DFT results

Formula  Space group  System  Method  Volume [Å³/atom]
intermetallic YZnGa  P63mc  at p = 4 GPa  HISS  19.2
potassium palladium selenide K2PdSe2  Immm  -  DFT (LDA)  25.1
Cs2SbOCl5  I4mm  -  DFT-PBEsol  29.4
B2NP  Pmc21  (100)-plane biaxial strain: -2.4%  PET-OMAD-S (machine-learned potential)  8.2